1. Rb2MgPu2Se6 (C2/m): r2SCAN+rVV10 EFG V<sub>zz</sub> (Rb) -5.02 ×10²¹ V/m², η<sub>Q</sub>(Rb) 0.03, magnitude of the Rb quadrupole coupling constant 16.2 MHz, highest pure quadrupole resonance frequency of rubidium 8.10 MHz, EFG V<sub>zz</sub> (Mg) -0.143 ×10²¹ V/m², η<sub>Q</sub>(Mg) 0.31